Calculated properties

When CH₂C(CH₂)CH₂O on Ru(101̄1) is calculated with rev-vdW-DF2, the shortest interfacial C–Ru bond, adsorbate C to surface Ru is 2.16 angstrom, the shortest interfacial H–Ru bond, adsorbate H to surface Ru is 1.98 angstrom, the shortest interfacial O–Ru bond, adsorbate O to surface Ru is 2.07 angstrom, the longest carbon-carbon bond length in the adsorbate is 1.52 angstrom, the C-H bond length of the adsorbed species is 1.15 angstrom and the C-O bond length of the adsorbed species is 1.44 angstrom.